DFT results

Task: estimate the r2SCAN result for CaMgS2 (R-3m).
Answer: frequency of the lowest Γ-point optical mode (negative values denote imaginary frequencies) 171.9 cm-1, average κ_L at 300 K 9.883 W/(m K), phonon thermal conductivity perpendicular to the c-axis at 300 K 9.280 W/(m K), lattice thermal conductivity κ_L along c at 300 K 11.09 W/(m K) and average lattice thermal conductivity of the isotopically pure crystal at 300 K 10.31 W/(m K)

Task: estimate the r2SCAN result for MgHfN2 (R-3m) (at 7.5 GPa).
Answer: frequency of the lowest Γ-point optical mode (negative values denote imaginary frequencies) 179.3 cm-1

Task: estimate the r2SCAN result for Mg3ZnSi2O8 (R-3m).
Answer: frequency of the lowest Γ-point optical mode (negative values denote imaginary frequencies) 143.8 cm-1, direction-averaged optical dielectric constant 3.094, static refractive index n(0) averaged over directions 1.759 and optical anisotropy Δn (n_e − n_o) -0.027

Q: What does PBEsol give for Hf3ZrPd2 (P4mm)?
A: The frequency of the lowest Γ-point optical mode (negative values denote imaginary frequencies) is 62.73 cm-1, the phonon contribution to the basal-plane electrical resistivity at 300 K is 16.65 μΩ-cm, the c-axis resistivity due to electron-phonon scattering at 300 K is 23.06 μΩ-cm, the EPC constant λ is 0.348 and the conduction-electron mean free path at 300 K is 8.301 nm.

Q: What does EAM (force field) give for Ti6PdPt (Pm-3)?
A: The frequency of the lowest Γ-point optical mode (negative values denote imaginary frequencies) is 76.13 cm-1.

Task: estimate the PBEsol result for LaBrI2 (P21/m).
Answer: frequency of the lowest Γ-point optical mode (negative values denote imaginary frequencies) 58.49 cm-1, direction-averaged optical dielectric constant 5.535 and static refractive index n(0) averaged over directions 2.353

Q: What does SevenNet-0 (machine-learned potential) give for LiLaSTe (R-3m) (-0.75% (10-10) biaxial strain)?
A: The frequency of the lowest Γ-point optical mode (negative values denote imaginary frequencies) is 47.16 cm-1.

Q: What does PBEsol give for In4C3 (R-3m)?
A: The frequency of the lowest Γ-point optical mode (negative values denote imaginary frequencies) is 62.55 cm-1.